Computed values

AgBiO$_{2}$ in No. 11 / r2SCAN+rVV10 / bulk modulus B$_{0}$: 53 GPa
ordered ZrAs$_{0.75}$P$_{0.25}$ in No. 164 / r2SCAN / bulk modulus B$_{0}$: 130 GPa
Sc5Co2AgIn2 in P4/mbm / r2SCAN / bulk modulus B$_{0}$: 83 GPa
CGeMn$_{2}$Y in No. 63 / r2SCAN / bulk modulus B$_{0}$: 98 GPa
HfLaO$_{6}$Ta in No. 163 / r2SCAN / bulk modulus B$_{0}$: 144 GPa
AgPt$_{6}$Rh in No. 123 / r2SCAN / bulk modulus B$_{0}$: 237 GPa
B$_{3}$Ba$_{3}$InO$_{9}$ in No. 148 / r2SCAN / bulk modulus B$_{0}$: 87 GPa
Y3Sc in Imm2 / r2SCAN / bulk modulus B$_{0}$: 43 GPa